Simulation summary

Compound, Space group, System, Functional, Result
ordered W0.5Mo1.5Ta, "Cmm2, No. 35", -, HSE12s, "near-Fermi-level density of states (DOS, window half-width ≈ 0.2 eV) 0.472 states/eV per atom"
Cu2Si, P-62m, on the lattice of Pd2Si, PBEsol, computed energy gap 0.00 eV